GGA-PBEsol predicts that Be3 Mg2 S2 Se3 (R3m) has an ε_s of 8.1.
GGA-PBEsol gives BeMg3Te3S (Cm) an ε_s of 8.2.
r²SCAN predicts that Cs2Ac2SeS3 (Pm) (+1.6% uniaxial strain along [100], other dimensions held) has an ε_s of 11.7.
GGA-PBEsol gives Au1 Rb3 S1 Se1 (R3c) an ε_s of 6.9.
r²SCAN gives Be1 Mg1 P4 Si1 Sn1 (I-4) an ε_s of 11.0.
N12 gives Cu1 O1 Se1 Y1 (P4/nmm) (at 7.5 GPa) an ε_s of 16.2.
r²SCAN gives Cd1 S2 Se2 Zn3 (Amm2) (on the lattice of MgZn3S2Se2) an ε_s of 9.0.
r²SCAN predicts that ZnTe (F-43m) has an ε_s of 10.5. When it is measured, the static permittivity is 9.7 (zincblende, 300 K).